DFT results

| Compound | System | Method | Remark | Gibbs energy change under standard-state conditions at 25 °C [kJ/mol] |
|---|---|---|---|---|
| aqueous conversion of [Sc(C2H4NO2)2(H2O)3]⁺ (capped octahedral, singlet, ligand bound by 2 amine N and 2 carboxyl O) to [Sc(C2H4NO2)2(H2O)4]⁺ (dodecahedral, singlet, ligand bound by 2 amine N and 2 carboxyl O) | balanced by liquid water; ligand, in any protonation state: glycinate | PBE0-D3(BJ)/SMD//B3LYP-D4 with no outer waters | not checked against measurements | 14.7 |